compound	case	theory	remark	surface-dipole contribution to the work function change on coating (vacuum-level step, no band bending) [eV]
Al₂O₃(11̄02) (α phase, clean surface)	ordered monolayer of the sulfonic acid C6H6O3S (R-SO3H → RSO3* + H*, R = phenyl, H* on a surface anion), 2.74 molecules per square nanometre, with 2 in the computational cell	optB88-vdW on rev-vdW-DF2 geometries	this kind of calculation missed its lab check; such changes were mostly too negative	-0.82